We ran PET-OMAD-S (machine-learned potential) on Zn5Pd6Mg (space group Cmmm) and found that its shear modulus (Hill average) is 56.20 GPa, its Young's modulus (Hill average) is 149.0 GPa, its Poisson's ratio (Hill average) is 0.326, its longitudinal speed of sound in a polycrystal is 4.706 km/s, its transverse speed of sound in a polycrystal is 2.393 km/s and its elastic Debye temperature is 331.6 K.
When IrZr6TeSe (space group P-62c) is calculated with r²SCAN, the volume is 21.0 Å³ per atom.